V₃MgN [Pm3̄m]
functional: SevenNet-0 (machine-learned potential)
bulk modulus K: 241 GPa

Sc₂LaNS₂ [P3̄m1]
functional: PBEsol
lowest Γ-point phonon frequency excluding acoustic modes (imaginary reported as negative): 108.6 cm-1